crystal; space group; system; method; remark; result; observed
Ba₃Ag₄Cd₄ (114); Immm, orthorhombic; -; DFT (r2SCAN); -; surface energy 0.51 J/m²; -
Ni₅B₂ (110); C2/c, monoclinic; spin-restricted; DFT (r2SCAN); -; work function 4.69 eV; -
Zr₂PbC (10-12); P6₃/mmc, hexagonal; -; DFT (r2SCAN); -; work function 3.30 eV; -
Ba15Cu8ScO24; P1; -; r²SCAN+U; the magnetic order is undecided; "largest atomic moment 0.55 μB; magnetisation 0.01 T"; -
Y₂NiGaGe₅; Amm2, orthorhombic; -; DFT (r2SCAN); -; net moment 0.00 μB per atom; -
SrCu₃Si₂ (201); C2/m, monoclinic; slab: large; DFT (r2SCAN); -; adsorption energy of O by r2SCAN -1.72 eV; -
HfCuGeAs (001); P4/nmm, tetragonal; -; RPA, on RPBE's structures; -; adsorption energy of CO in the RPA -0.77 eV; -
Ni3Si; I4/mmm; -; DFT (r2SCAN); -; mean energy of a set of vacancies 0.67 eV; -
Y₂Ir₃Si₅ (101); Ibam, orthorhombic; -; DFT-LDA; -; work function 4.54 eV; -
YSc₃O₆; P2₁/m, monoclinic; -; DFT (r2SCAN); -; "density 4.61 g/cm³; energy above competing phases 42 meV/atom; cohesive energy 7.15 eV/atom"; -
FeTh₅Se₄; C2/m, monoclinic; -; DFT (r2SCAN); -; share of the equilibrium shape on {001} 22 %; -
tetrapalladium sulfide; P-42₁c, tetragonal; -; r²SCAN+rVV10; -; "density 10.35 g/cm³; energy above competing phases -11 meV/atom; cohesive energy 4.40 eV/atom; states at Fermi level 0.48 per eV per atom"; density 10.27 g/cm³ (single crystal, 298 K)
ScPd5Ge; P4/mmm; (001) surface; DFT (r2SCAN); on (001), S next to Ge, H to Pd; energy of H2S's fragments side by side in r2SCAN -0.98 eV; -
monoclinic LiErO₂ (121); -; -; DFT (r2SCAN); -; surface energy 1.04 J/m²; -
Ca8Mg8ZrO4(AsO4)7F8; C2; -; r²SCANh; -; energy of formation -2.78 eV per atom; -
CsCd₄As₃; P4/mmm, tetragonal; -; r²SCAN+rVV10; -; energy of formation -0.36 eV per atom; -
Ga₄SnSb₂Se; I-42m, tetragonal; -; the study of doping limits (r²SCAN, against HSE06's band edges); -; "n-type doping limit below the conduction-band bottom 0.32 eV; p-type doping limit above the valence-band top 0.16 eV"; -
PdGe₁₅Te₈Se₈; P1, triclinic; -; DFT (r2SCAN); -; energy of formation -0.08 eV per atom; -
Cu₁₃Si₂; P-1, triclinic; -; RPBE; -; adsorption energy of H by RPBE -0.12 eV; -
Dy3Co6Sn5; Immm; -; r²SCAN+rVV10; -; volume 18.2 Å³ per atom; -
Y2Ni15Cu2; R-3m; -; DFT (r2SCAN); -; "spin polarisation of the current, negative for the minority spin 53 %; lowest plasma frequency of any direction 3.08 eV; highest plasma frequency of any direction 3.13 eV; resistivity times mean free path 14.8 10⁻¹⁶ Ω m²; resistivity times mean free path, along the best axis 13.8 10⁻¹⁶ Ω m²; resistivity times mean free path, along the worst axis 15.3 10⁻¹⁶ Ω m²"; -
Mg₂Ga₂Te₅; P-3m1, trigonal; -; r²SCAN+rVV10; -; energy of formation -0.65 eV per atom; -
K6Zn4O6(O2); P-1; -; DFT (r2SCAN); -; "density 3.15 g/cm³; energy above competing phases 84 meV/atom; cohesive energy 3.26 eV/atom"; -
NbRhGe (210); Pnma, orthorhombic; -; DFT (r2SCAN); -; work function 4.59 eV; -
La₂IrO₆; P2₁2₁2₁, orthorhombic; -; DFT (r2SCAN); -; "density 7.06 g/cm³; energy above competing phases -42 meV/atom; cohesive energy 6.04 eV/atom"; -
Ca₂PtO₄ (110); Pbam, orthorhombic; -; DFT (r2SCAN); -; ionization potential 1.82 eV; -
Mn₃Ga₉Ge; P6₃/mmc, hexagonal; -; DFT (r2SCAN); -; volume 15.7 Å³ per atom; -
Lu₂Se; P6₃/mmc, hexagonal; -; DFT (r2SCAN); -; net moment 0.41 μB per atom; -
LiMn₃O₆ (010); Cm, monoclinic; -; RPBE; relaxed again to a volume 10% larger than its try's; "adsorption energy of OH by RPBE 0.16 eV; adsorption energy of OOH by RPBE 3.20 eV; adsorption energy of OH less that of OOH by RPBE -3.037 eV"; -
Cu₂HgSnTe₂Se₂; C2, monoclinic; -; r²SCAN+rVV10; -; bulk modulus 57 GPa; -
Ca₂Al₃Si (20-21); P6/mmm, hexagonal; -; DFT (r2SCAN); -; surface energy 0.92 J/m²; -
CuHg₂AlSe₄; I-4, tetragonal; -; HSE06+D3; -; "theoretical least direct gap 0.99 eV; theoretical band gap with spin-orbit coupling 0.90 eV; density 6.92 g/cm³; energy above competing phases 2 meV/atom"; -